{"compound": "Sc-Pd-Cd-Zn compound ScPdCdZn", "space_group": "F-43m, #216", "system": "at the lattice parameters of ScPdAuZn", "method": "LAK", "electronic DOS in a window of about ±0.2 eV centered on the Fermi energy [states/eV per atom]": 0.542, "mean magnitude of the group velocity on the Fermi surface [10⁵ m/s]": 5.629}